## tetragonal LiNaMoS₄ in I-4
DFT-r2SCAN results
energy of formation: -0.94 eV per atom

## RbKS in Pnma
r2SCAN+D3(BJ)-ATM results
energy of formation: -1.32 eV per atom